At the HSE06 + spin-orbit coupling level, holes in Sn2SeS (Pmn21) shows a Seebeck coefficient at 600 K and a carrier concentration of 1e+18 cm⁻³ of 566 uV/K, a Seebeck coefficient at 600 K and a carrier concentration of 1e+19 cm⁻³ of 368 uV/K, a Seebeck coefficient at 600 K and a carrier concentration of 1e+20 cm⁻³ of 177 uV/K and a Seebeck coefficient at 600 K and a carrier concentration of 1e+21 cm⁻³ of 50 uV/K.
According to HSE06 + spin-orbit coupling, hole carriers in CaCuSF (P4/nmm) has a Seebeck coefficient at 600 K and a carrier concentration of 1e+18 cm⁻³ of 727 uV/K, a Seebeck coefficient at 600 K and a carrier concentration of 1e+19 cm⁻³ of 529 uV/K, a Seebeck coefficient at 600 K and a carrier concentration of 1e+20 cm⁻³ of 330 uV/K and a Seebeck coefficient at 600 K and a carrier concentration of 1e+21 cm⁻³ of 133 uV/K.
According to HSE06 + spin-orbit coupling, electrons as charge carriers in Zr2Ni2InBi (I-42d) has a Seebeck coefficient at 600 K and a carrier concentration of 1e+18 cm⁻³ of -332 uV/K, a Seebeck coefficient at 600 K and a carrier concentration of 1e+19 cm⁻³ of -407 uV/K, a Seebeck coefficient at 600 K and a carrier concentration of 1e+20 cm⁻³ of -225 uV/K and a Seebeck coefficient at 600 K and a carrier concentration of 1e+21 cm⁻³ of -72 uV/K.
According to r²SCAN + spin-orbit coupling, hole carriers in Sr2HfZrO6 (Fm-3m) has a Seebeck coefficient at 600 K and a carrier concentration of 1e+18 cm⁻³ of 813 uV/K, a Seebeck coefficient at 600 K and a carrier concentration of 1e+19 cm⁻³ of 615 uV/K, a Seebeck coefficient at 600 K and a carrier concentration of 1e+20 cm⁻³ of 417 uV/K and a Seebeck coefficient at 600 K and a carrier concentration of 1e+21 cm⁻³ of 223 uV/K.
According to HSE06 + spin-orbit coupling, holes in CdBe2Se3 (Fdd2) has a Seebeck coefficient at 600 K and a carrier concentration of 1e+18 cm⁻³ of 589 uV/K, a Seebeck coefficient at 600 K and a carrier concentration of 1e+19 cm⁻³ of 394 uV/K, a Seebeck coefficient at 600 K and a carrier concentration of 1e+20 cm⁻³ of 214 uV/K and a Seebeck coefficient at 600 K and a carrier concentration of 1e+21 cm⁻³ of 75 uV/K.
At the HSE06 + spin-orbit coupling level, electrons as charge carriers in zinc(II) selenide (R3m) shows a Seebeck coefficient at 600 K and a carrier concentration of 1e+18 cm⁻³ of -331 uV/K, a Seebeck coefficient at 600 K and a carrier concentration of 1e+19 cm⁻³ of -150 uV/K and a Seebeck coefficient at 600 K and a carrier concentration of 1e+20 cm⁻³ of -47 uV/K.
At the HSE06 + spin-orbit coupling level, electrons as charge carriers in cesium lead fluorocarbonate (P-6m2) shows a Seebeck coefficient at 600 K and a carrier concentration of 1e+18 cm⁻³ of -619 uV/K, a Seebeck coefficient at 600 K and a carrier concentration of 1e+19 cm⁻³ of -422 uV/K, a Seebeck coefficient at 600 K and a carrier concentration of 1e+20 cm⁻³ of -232 uV/K and a Seebeck coefficient at 600 K and a carrier concentration of 1e+21 cm⁻³ of -93 uV/K.
At the HSE06 + spin-orbit coupling level, hole carriers in BaIn2Te4 (Cccm) shows a Seebeck coefficient at 600 K and a carrier concentration of 1e+18 cm⁻³ of 607 uV/K, a Seebeck coefficient at 600 K and a carrier concentration of 1e+19 cm⁻³ of 410 uV/K, a Seebeck coefficient at 600 K and a carrier concentration of 1e+20 cm⁻³ of 222 uV/K and a Seebeck coefficient at 600 K and a carrier concentration of 1e+21 cm⁻³ of 77 uV/K.
At the r²SCAN + spin-orbit coupling level, electrons as charge carriers in bismuth orthoniobate (P-1) shows a Seebeck coefficient at 600 K and a carrier concentration of 1e+18 cm⁻³ of -770 uV/K, a Seebeck coefficient at 600 K and a carrier concentration of 1e+19 cm⁻³ of -572 uV/K, a Seebeck coefficient at 600 K and a carrier concentration of 1e+20 cm⁻³ of -374 uV/K and a Seebeck coefficient at 600 K and a carrier concentration of 1e+21 cm⁻³ of -178 uV/K.
According to r²SCAN + spin-orbit coupling, hole carriers in HfGe2F8 (C2/m) has a Seebeck coefficient at 600 K and a carrier concentration of 1e+18 cm⁻³ of 788 uV/K, a Seebeck coefficient at 600 K and a carrier concentration of 1e+19 cm⁻³ of 590 uV/K, a Seebeck coefficient at 600 K and a carrier concentration of 1e+20 cm⁻³ of 392 uV/K and a Seebeck coefficient at 600 K and a carrier concentration of 1e+21 cm⁻³ of 194 uV/K.
According to r²SCAN + spin-orbit coupling, holes in Cu2SnTe3 (Imm2) (remark: The undoped crystal's own electrons and holes change the coefficient by 10 μV/K or more up to 10²⁰ per cm³ at 300 K, up to 10²⁰ at 600 K and up to 10²¹ at 900 K, and the second set's often at heavier doping and lower temperature too. Those values, of which some even have their sign reversed, hang on the overlap, and on giving electrons and holes the same relaxation time. r2SCAN can close a real gap. HSE06 gives these bands no gap) has a Seebeck coefficient at 600 K and a carrier concentration of 1e+18 cm⁻³ of -7 uV/K, a Seebeck coefficient at 600 K and a carrier concentration of 1e+19 cm⁻³ of -5 uV/K, a Seebeck coefficient at 600 K and a carrier concentration of 1e+20 cm⁻³ of 14 uV/K and a Seebeck coefficient at 600 K and a carrier concentration of 1e+21 cm⁻³ of 58 uV/K.
According to HSE, electrons as charge carriers in Li3PrBi2 (P-3m1) has a Seebeck coefficient at 600 K and a carrier concentration of 1e+18 cm⁻³ of -8 uV/K, a Seebeck coefficient at 600 K and a carrier concentration of 1e+19 cm⁻³ of -29 uV/K, a Seebeck coefficient at 600 K and a carrier concentration of 1e+20 cm⁻³ of -129 uV/K and a Seebeck coefficient at 600 K and a carrier concentration of 1e+21 cm⁻³ of -80 uV/K.